[PBE] sodium tantalum niobium oxide Na2TaNbO6 in No. 83: volumetric mass density = 5.653 g cm⁻³, average distance from each atom to its closest neighbor = 2.101 Å, lattice constant a = 5.538 Å, c = 3.983 Å, average distance d_avg from Nb to the 6 nearest atoms = 1.990 Å, average distance d_avg from Ta to the 6 nearest atoms = 1.995 Å
[PBEsol] magnesium zinc sulfide MgZn5S6 in No. 157: volumetric mass density = 3.803 g cm⁻³, average distance from each atom to its closest neighbor = 2.329 Å, lattice constant a = 6.621 Å, c = 6.253 Å, average distance d_avg from Zn to the 4 nearest atoms = 2.325 Å, average distance d_avg from Mg to the 4 nearest atoms = 2.431 Å